Calculated properties

[r²SCAN] hexagonal Mg₃Ga₃Sn in P6₃/m, #176: worst-axis resistivity scaling figure of merit ρ0 × λ = 14.4 ×10⁻¹⁶ Ω m²
[r²SCAN] NaTl2Rh3O8 in R3m: worst-axis resistivity scaling figure of merit ρ0 × λ = 595 ×10⁻¹⁶ Ω m²
[r²SCAN] tetragonal TiGa₂Al in I4/mmm, #139: worst-axis resistivity scaling figure of merit ρ0 × λ = 14.8 ×10⁻¹⁶ Ω m²
[r²SCAN] tetragonal ordered In₀.₂₅Ga₀.₅Al₀.₂₅ in P4/mmm, #123: worst-axis resistivity scaling figure of merit ρ0 × λ = 6.89 ×10⁻¹⁶ Ω m²
[r²SCAN] tetragonal Sc₄RuGa in P4/mmm, #123: worst-axis resistivity scaling figure of merit ρ0 × λ = 117 ×10⁻¹⁶ Ω m²
[r²SCAN] orthorhombic TiVC in Pnma, #62: worst-axis resistivity scaling figure of merit ρ0 × λ = 30.0 ×10⁻¹⁶ Ω m²
[r²SCAN] hexagonal Hf₃CuAu₂Al₃ in P-62m, #189: worst-axis resistivity scaling figure of merit ρ0 × λ = 38.7 ×10⁻¹⁶ Ω m²
[r²SCAN] Sc4GeSbTe2 in P2/m: worst-axis resistivity scaling figure of merit ρ0 × λ = 28.3 ×10⁻¹⁶ Ω m²
[r²SCAN] Sc5In2 in R-3m: worst-axis resistivity scaling figure of merit ρ0 × λ = 45.5 ×10⁻¹⁶ Ω m², degree of spin polarization of the current = -15 %
[r²SCAN] tetragonal CeEuV₂O₈ in I-4m2, #119: worst-axis resistivity scaling figure of merit ρ0 × λ = 391 ×10⁻¹⁶ Ω m², degree of spin polarization of the current = 100 %
[r²SCAN] orthorhombic Sr₂CoPdAs₄ in Amm2, #38: worst-axis resistivity scaling figure of merit ρ0 × λ = 100 ×10⁻¹⁶ Ω m²
[r²SCAN] tetragonal WNi₅Zn₄ in P4/mmm, #123: worst-axis resistivity scaling figure of merit ρ0 × λ = 12.1 ×10⁻¹⁶ Ω m²
[r²SCAN] tetragonal Fe₃NiIr₄ in I4/mmm, #139: worst-axis resistivity scaling figure of merit ρ0 × λ = 15.6 ×10⁻¹⁶ Ω m²
[r²SCAN] hexagonal NdRh₃B₂ in P6/mmm, #191: worst-axis resistivity scaling figure of merit ρ0 × λ = 24.1 ×10⁻¹⁶ Ω m²
[r²SCAN] ScHfGe2 in Amm2: worst-axis resistivity scaling figure of merit ρ0 × λ = 37.1 ×10⁻¹⁶ Ω m²
[r2SCAN+rVV10] monoclinic Y₄AuBiSe₂ in P2/m, #10: worst-axis resistivity scaling figure of merit ρ0 × λ = 37.4 ×10⁻¹⁶ Ω m²
[r²SCAN] orthorhombic Ti₃IrN in Cmcm, #63: worst-axis resistivity scaling figure of merit ρ0 × λ = 41.3 ×10⁻¹⁶ Ω m²
[r2SCAN+rVV10] PdV2Se6 in C2/m: worst-axis resistivity scaling figure of merit ρ0 × λ = 327 ×10⁻¹⁶ Ω m²
[r²SCAN] tetragonal TiNi₆Pd in P4/mmm, #123: worst-axis resistivity scaling figure of merit ρ0 × λ = 9.61 ×10⁻¹⁶ Ω m², degree of spin polarization of the current = 20 %
[r²SCAN] hexagonal HfZr₅ in P6/mmm, #191: worst-axis resistivity scaling figure of merit ρ0 × λ = 16.2 ×10⁻¹⁶ Ω m²
[r²SCAN] CeRu2Ge2 in I4/mmm: worst-axis resistivity scaling figure of merit ρ0 × λ = 31.8 ×10⁻¹⁶ Ω m², degree of spin polarization of the current = -29 %
[r²SCAN] orthorhombic LaGaN in Cmcm, #63: worst-axis resistivity scaling figure of merit ρ0 × λ = 127 ×10⁻¹⁶ Ω m²
[r²SCAN] Pt5Se4 in P21/c: worst-axis resistivity scaling figure of merit ρ0 × λ = 28.9 ×10⁻¹⁶ Ω m²
[r²SCAN] Hf2NbGe2 in P4/mbm: worst-axis resistivity scaling figure of merit ρ0 × λ = 22.0 ×10⁻¹⁶ Ω m²
[r²SCAN] monoclinic Ni₃Bi₂Se₂ in C2/m, #12: worst-axis resistivity scaling figure of merit ρ0 × λ = 32.1 ×10⁻¹⁶ Ω m²
[r²SCAN] tetragonal Mg₂PtZn in I-4m2, #119: worst-axis resistivity scaling figure of merit ρ0 × λ = 15.3 ×10⁻¹⁶ Ω m²
[r²SCAN] tetragonal Sr₂Rh₃CuGa₄ in P-4m2, #115: worst-axis resistivity scaling figure of merit ρ0 × λ = 27.0 ×10⁻¹⁶ Ω m²
[r²SCAN] Sc3FeAl3Ge2 in P-62m: worst-axis resistivity scaling figure of merit ρ0 × λ = 191 ×10⁻¹⁶ Ω m²
[r2SCAN+rVV10] tetragonal SrCuBiAs in P4/nmm, #129: worst-axis resistivity scaling figure of merit ρ0 × λ = 130 ×10⁻¹⁶ Ω m²
[r2SCAN+U] monoclinic KCu₄F₈ in C2/m, #12: worst-axis resistivity scaling figure of merit ρ0 × λ = 619 ×10⁻¹⁶ Ω m², degree of spin polarization of the current = -100 %
[r²SCAN] hexagonal MgCu₂Al in P6₃/mmc, #194: worst-axis resistivity scaling figure of merit ρ0 × λ = 15.0 ×10⁻¹⁶ Ω m²
[r²SCAN] orthorhombic Li₄AgAl in Immm, #71: worst-axis resistivity scaling figure of merit ρ0 × λ = 23.1 ×10⁻¹⁶ Ω m²